With SOGGA, we obtain for CaMgTi2O6 [R3] a mean electron mass of 3.41 electron masses.
With HSE06, we obtain for ordered MgAg2SiSe2.5S1.5 [P1] (remark: doubtful: it includes the strain energy of another functional's geometry) an energy of mixing from MgAg2SiSe4 and MgAg2SiS4 in the Pmn21 structure of 7.686 meV/atom.
Calculations on NaYIn2I6 [R3] with r2SCAN+rVV10 yield a volume of 41.4 Å³ per atom.
With RPA@r2SCAN, we obtain for AlBNAs [Pmm2] an energy of formation of -0.24 eV per atom.